First-principles data

Formula & Case & Theory & Remark & Ground-state IAO charge of Ge [e] \\
\hline
pseudomorphic Si0.5Ge0.5 on Si(001) & Ge atom (bonded to 2 Si at 2.42 to 2.47 Å and 1 Ge at 2.45 Å; 2.1 Å from the defect's centre; 6.4 Å into the Si0.5Ge0.5 from the interface) at a Ge vacancy (charge -1; spin moment 1 μB; 7.8 Å into the Si0.5Ge0.5 from the interface) in a stack & HSE & one small model of the interface & -0.17 \\
SiO$_{2}$/Si$_{0.75}$Ge$_{0.25}$(001) stack with the Si$_{0.75}$Ge$_{0.25}$ coherently strained to silicon & Ge atom (bonded to 3 Si at 2.38 to 2.41 Å and 1 Ge at 2.43 Å; 4.8 Å from the defect's centre; 6.2 Å into the Si0.75Ge0.25 from the interface) at interstitial H (charge -1; 8.7 Å into the Si0.75Ge0.25 from the interface) in a stack & HSE & one small model of the interface; the alloy is an ordered stand-in & -0.10 \\
HfO$_{2}$ with an interfacial layer of SiO$_{2}$ on Si$_{0.75}$Ge$_{0.25}$(001) strained to match silicon & Ge atom (bonded to 3 Si at 2.38 to 2.48 Å; 2.2 Å from the defect's centre; 3.2 Å into the Si0.75Ge0.25 from the Si0.75Ge0.25/SiO2 interface at the channel's upper face) at a Si vacancy (charge -1; spin moment 1 μB; 1.7 Å into the Si0.75Ge0.25 from the Si0.75Ge0.25/SiO2 interface at the channel's upper face) in a stack & HSE & one small model of the interface; the alloy is an ordered stand-in; atoms move off their sites & -0.26 \\